* a shorted capacitor of wurtzite Al0.67Sc0.33N (0001) between Pt(111) electrodes, 8 cation planes thick, ordered alloy with zigzag chains of the rarer cation, fcc Pt strained to fit the film, abrupt single-domain model, with 1/3 N removed and 1/3 O added for each outermost cation at its top interface, polarized toward the top interface, planes counted from the interface that the polarization points away from: r2SCAN+rVV10 (remark: not checked against measurements) Bader charge averaged over the cations in cation plane 7 2.24 e, Bader charge averaged over the cations in cation plane 8 2.19 e
* short-circuited TiN(111)/wz-Al$_{0.67}$Sc$_{0.33}$N(0001)/TiN(111) heterostructure with each electrode terminated by its Ti plane, 8 cation planes thick, ordered alloy with zigzag chains of the rarer cation, rock-salt TiN strained to fit the film, abrupt single-domain model, with 2/3 N added for each outermost cation at its top interface, polarized toward the top interface, planes counted from the interface that the polarization points away from: r2SCAN+rVV10 (remark: not checked against measurements; the electrode is strained by up to 5.6%) Bader charge averaged over the cations in cation plane 7 2.23 e, Bader charge averaged over the cations in cation plane 8 2.20 e
* a shorted capacitor of wurtzite AlN (0001) between MoSi2(110) electrodes, 8 cation planes thick, tetragonal MoSi2 strained to fit the film, abrupt single-domain model, polarized from bottom to top, with one N moved from the film's outermost layer into the electrode at the bottom interface, one per 75 Å², neutral cell, planes counted from the interface that the polarization points away from: r2SCAN+rVV10 (remark: not checked against measurements; an electrode reconstructed) Bader charge averaged over the cations in cation plane 7 2.40 e, Bader charge averaged over the cations in cation plane 8 2.25 e
* short-circuited CoAl(001)/wz-AlN(0001)/CoAl(001) heterostructure with each electrode terminated by its Co plane, 8 cation planes thick, CsCl-type CoAl strained to fit the film, abrupt single-domain model, planes counted from the interface that the polarization points away from: r2SCAN+rVV10 (remark: not checked against measurements) Bader charge averaged over the cations in cation plane 7 2.40 e, Bader charge averaged over the cations in cation plane 8 2.27 e
* short-circuited TaN(111)/wz-Al$_{0.75}$Sc$_{0.25}$N(0001)/TaN(111) heterostructure with each electrode terminated by its N plane, 8 cation planes thick, ordered alloy with zigzag chains of the rarer cation, rock-salt TaN strained to fit the film, abrupt single-domain model, planes counted from the interface that the polarization points away from: r2SCAN+rVV10 (remark: not checked against measurements; an electrode reconstructed) Bader charge averaged over the cations in cation plane 7 2.26 e, Bader charge averaged over the cations in cation plane 8 2.27 e
* shorted capacitor of wurtzite Al0.67Sc0.33N (0001) on Ti-ended TiN(111) and under Ru(0001), 8 cation planes thick, ordered alloy with zigzag chains of the rarer cation, rock-salt TiN and hcp Ru strained to fit the film, abrupt single-domain model, polarized toward the top interface, planes counted from the interface that the polarization points away from: r2SCAN+rVV10 (remark: not checked against measurements; the bottom electrode is strained by up to 5.6%) Bader charge averaged over the cations in cation plane 7 2.23 e, Bader charge averaged over the cations in cation plane 8 2.10 e
* a shorted capacitor of wurtzite AlN (0001) between Ta-ended TaC(111) electrodes, 8 cation planes thick, rock-salt TaC strained to fit the film, abrupt single-domain model, planes counted from the interface that the polarization points away from: r2SCAN+rVV10 (remark: not checked against measurements) Bader charge averaged over the cations in cation plane 7 2.40 e, Bader charge averaged over the cations in cation plane 8 1.76 e
* a shorted capacitor of polar (Pca21) Hf0.5Zr0.5O2 (001) between RhAl(110) electrodes, 8 cation planes thick, ordered alloy, CsCl-type RhAl strained to fit the film, abrupt single-domain model, polarization counted from cubic fluorite, polarized from bottom to top, with one O vacancy in the outermost layer at the top interface, one per 79 Å², neutral cell, planes counted from the interface that the polarization points away from: r2SCAN+rVV10 (remark: not checked against measurements) Bader charge averaged over the cations in cation plane 7 2.66 e, Bader charge averaged over the cations in cation plane 8 2.35 e
* polar o-phase (Pca21) HfO$_{2}$(001) capacitor with NiO$_{2}$-terminated LaNiO$_{3}$(001) top and bottom electrodes shorted together, 8 cation planes thick, cubic perovskite LaNiO3 strained to fit the film, abrupt single-domain model, polarization counted from cubic fluorite, planes counted from the interface that the polarization points away from: r2SCAN+rVV10 (remark: not checked against measurements; the electrode is strained by up to 6.6%; an electrode reconstructed) Bader charge averaged over the cations in cation plane 7 2.66 e, Bader charge averaged over the cations in cation plane 8 2.65 e
* a shorted capacitor of tetragonal (P4mm) BaTiO3 (001) between RuO2-ended SrRuO3(001) electrodes, 17 cation planes thick, ending in BaO, cubic perovskite SrRuO3 strained to fit the film, abrupt single-domain model, with Sr in place of all the outermost cations at its top interface, polarized toward the top interface, planes counted from the interface that the polarization points away from: r2SCAN+rVV10 (remark: not checked against measurements) Bader charge averaged over the cations in cation plane 7 1.56 e, Bader charge averaged over the cations in cation plane 8 2.30 e, Bader charge averaged over the cations in cation plane 9 1.56 e, Bader charge averaged over the cations in cation plane 10 2.30 e, Bader charge averaged over the cations in cation plane 11 1.56 e, Bader charge averaged over the cations in cation plane 12 2.30 e
* a shorted capacitor of tetragonal (P4mm) KNbO3 (001) between V(001) electrodes, 17 cation planes thick, ending in NbO2, bcc V strained to fit the film, abrupt single-domain model, planes counted from the interface that the polarization points away from: r2SCAN+rVV10 (remark: not checked against measurements; the electrode is strained by up to 5.8%) Bader charge averaged over the cations in cation plane 7 2.86 e, Bader charge averaged over the cations in cation plane 8 0.83 e, Bader charge averaged over the cations in cation plane 9 2.86 e, Bader charge averaged over the cations in cation plane 10 0.83 e, Bader charge averaged over the cations in cation plane 11 2.86 e, Bader charge averaged over the cations in cation plane 12 0.83 e
* polar o-phase (Pca21) Hf$_{0.5}$Zr$_{0.5}$O$_{2}$(001) capacitor with NiO$_{2}$-terminated LaNiO$_{3}$(001) top and bottom electrodes shorted together, 8 cation planes thick, ordered alloy, cubic perovskite LaNiO3 strained to fit the film, abrupt single-domain model, polarization counted from cubic fluorite, planes counted from the interface that the polarization points away from: r2SCAN+rVV10 (remark: not checked against measurements; the electrode is strained by up to 6.2%; an electrode reconstructed) Bader charge averaged over the cations in cation plane 7 2.68 e, Bader charge averaged over the cations in cation plane 8 2.66 e
* shorted metal-ferroelectric-metal structure of Pca2_1 Hf$_{0.5}$Zr$_{0.5}$O$_{2}$(001) with Ru(0001) as top and bottom electrodes, 8 cation planes thick, ordered alloy, hcp Ru strained to fit the film, abrupt single-domain model, polarization counted from cubic fluorite, planes counted from the interface that the polarization points away from: r2SCAN+rVV10 (remark: not checked against measurements; the electrode is strained by up to 5.9%) Bader charge averaged over the cations in cation plane 7 2.67 e, Bader charge averaged over the cations in cation plane 8 2.42 e
* a shorted capacitor of polar (Pca21) HfO2 (001) between O-ended IrO2(100) electrodes, 8 cation planes thick, rutile IrO2 strained to fit the film, abrupt single-domain model, polarization counted from cubic fluorite, planes counted from the interface that the polarization points away from: r2SCAN+rVV10 (remark: not checked against measurements; the electrode is strained by up to 5.1%; the film became distorted at an interface) Bader charge averaged over the cations in cation plane 7 2.65 e, Bader charge averaged over the cations in cation plane 8 2.62 e
* a shorted capacitor of polar (Pca21) Hf0.5Zr0.5O2 (001) between W(110) electrodes, 8 cation planes thick, ordered alloy, bcc W strained to fit the film, abrupt single-domain model, polarization counted from cubic fluorite, with W in place of all the outermost cations and 1 O added for each outermost cation at its top interface, polarized away from the top interface, planes counted from the interface that the polarization points away from: r2SCAN+rVV10 (remark: not checked against measurements; the film became distorted at an interface) Bader charge averaged over the cations in cation plane 7 2.66 e, Bader charge averaged over the cations in cation plane 8 2.31 e
* wurtzite Al$_{0.67}$Sc$_{0.33}$N(0001) sandwiched between short-circuited Ru(0001) electrodes, 8 cation planes thick, ordered alloy with zigzag chains of the rarer cation, hcp Ru strained to fit the film, abrupt single-domain model, planes counted from the interface that the polarization points away from: r2SCAN+rVV10 (remark: not checked against measurements) Bader charge averaged over the cations in cation plane 7 2.22 e, Bader charge averaged over the cations in cation plane 8 2.12 e
* Ir(111)/w-Al$_{0.67}$Sc$_{0.33}$N(0001)/Ir(111) capacitor in short circuit, 8 cation planes thick, ordered alloy with zigzag chains of the rarer cation, fcc Ir strained to fit the film, abrupt single-domain model, planes counted from the interface that the polarization points away from: r2SCAN+rVV10 (remark: not checked against measurements) Bader charge averaged over the cations in cation plane 7 2.23 e, Bader charge averaged over the cations in cation plane 8 2.17 e
* a shorted capacitor of polar (Pca21) ZrO2 (001) between Ta(110) electrodes, 8 cation planes thick, bcc Ta strained to fit the film, abrupt single-domain model, polarization counted from cubic fluorite, planes counted from the interface that the polarization points away from: r2SCAN+rVV10 (remark: not checked against measurements) Bader charge averaged over the cations in cation plane 7 2.67 e, Bader charge averaged over the cations in cation plane 8 2.23 e
* Au(111)/w-ZnO(0001)/Au(111) capacitor in short circuit, 8 cation planes thick, fcc Au strained to fit the film, abrupt single-domain model, planes counted from the interface that the polarization points away from: r2SCAN+rVV10 (remark: not checked against measurements; an electrode reconstructed) Bader charge averaged over the cations in cation plane 7 1.27 e, Bader charge averaged over the cations in cation plane 8 1.16 e
* short-circuited capacitor of tetragonal P4mm BaTiO$_{3}$(001) with TiN(001) electrodes, 16 cation planes thick, ending in TiO2 below and BaO above, rock-salt TiN strained to fit the film, abrupt single-domain model, polarized toward the top interface, planes counted from the interface that the polarization points away from: r2SCAN+rVV10 (remark: not checked against measurements; the electrode is strained by up to 6.1%) Bader charge averaged over the cations in cation plane 7 2.29 e, Bader charge averaged over the cations in cation plane 8 1.56 e, Bader charge averaged over the cations in cation plane 9 2.29 e, Bader charge averaged over the cations in cation plane 10 1.56 e, Bader charge averaged over the cations in cation plane 11 2.29 e, Bader charge averaged over the cations in cation plane 12 1.56 e
* RuAl/Hf$_{0.5}$Zr$_{0.5}$O$_{2}$/RuAl capacitor (polar Pca2_1 (001) film, (110) electrodes, short-circuited), 8 cation planes thick, ordered alloy, CsCl-type RuAl strained to fit the film, abrupt single-domain model, polarization counted from cubic fluorite, polarized from bottom to top, with one O moved from the film's outermost layer into the electrode at the top interface, one per 79 Å², neutral cell, planes counted from the interface that the polarization points away from: r2SCAN+rVV10 (remark: not checked against measurements) Bader charge averaged over the cations in cation plane 7 2.66 e, Bader charge averaged over the cations in cation plane 8 2.28 e
* short-circuited capacitor of tetragonal P4mm PbTiO$_{3}$(001) with VN(001) electrodes, 17 cation planes thick, ending in PbO, rock-salt VN strained to fit the film, abrupt single-domain model, planes counted from the interface that the polarization points away from: r2SCAN+rVV10 (remark: not checked against measurements; the electrode is strained by up to 5.3%) Bader charge averaged over the cations in cation plane 7 1.42 e, Bader charge averaged over the cations in cation plane 8 2.28 e, Bader charge averaged over the cations in cation plane 9 1.43 e, Bader charge averaged over the cations in cation plane 10 2.28 e, Bader charge averaged over the cations in cation plane 11 1.43 e, Bader charge averaged over the cations in cation plane 12 2.28 e
* tetragonal-phase (P4mm) BaTiO$_{3}$(001) with SrO-terminated SrVO$_{3}$(001) top and bottom contacts shorted together, 17 cation planes thick, ending in TiO2, cubic perovskite SrVO3 strained to fit the film, abrupt single-domain model, planes counted from the interface that the polarization points away from: r2SCAN+rVV10 (remark: not checked against measurements) Bader charge averaged over the cations in cation plane 7 2.30 e, Bader charge averaged over the cations in cation plane 8 1.56 e, Bader charge averaged over the cations in cation plane 9 2.30 e, Bader charge averaged over the cations in cation plane 10 1.56 e, Bader charge averaged over the cations in cation plane 11 2.30 e, Bader charge averaged over the cations in cation plane 12 1.56 e
* W(111)/w-AlN(0001)/W(111) capacitor in short circuit, 8 cation planes thick, bcc W strained to fit the film, abrupt single-domain model, planes counted from the interface that the polarization points away from: r2SCAN+rVV10 (remark: not checked against measurements) Bader charge averaged over the cations in cation plane 7 2.40 e, Bader charge averaged over the cations in cation plane 8 2.19 e
* ferroelectric t-BaTiO$_{3}$(001) (P4mm) between (001)-oriented vanadium plates with no voltage across them, 16 cation planes thick, ending in TiO2 below and BaO above, bcc V strained to fit the film, abrupt single-domain model, polarized away from the top interface, reached by spontaneous reversal from the opposite polarity, planes counted from the interface that the polarization points away from: r2SCAN+rVV10 (remark: not checked against measurements; the electrode is strained by up to 5.9%) Bader charge averaged over the cations in cation plane 7 1.56 e, Bader charge averaged over the cations in cation plane 8 2.28 e, Bader charge averaged over the cations in cation plane 9 1.56 e, Bader charge averaged over the cations in cation plane 10 2.28 e, Bader charge averaged over the cations in cation plane 11 1.56 e, Bader charge averaged over the cations in cation plane 12 2.28 e
* ferroelectric t-KNbO$_{3}$(001) (P4mm) between (001)-oriented aluminum plates with no voltage across them, 16 cation planes thick, ending in NbO2 below and KO above, fcc Al strained to fit the film, abrupt single-domain model, polarized away from the top interface, planes counted from the interface that the polarization points away from: r2SCAN+rVV10 (remark: not checked against measurements; an electrode reconstructed) Bader charge averaged over the cations in cation plane 7 0.83 e, Bader charge averaged over the cations in cation plane 8 2.86 e, Bader charge averaged over the cations in cation plane 9 0.83 e, Bader charge averaged over the cations in cation plane 10 2.85 e, Bader charge averaged over the cations in cation plane 11 0.83 e, Bader charge averaged over the cations in cation plane 12 2.84 e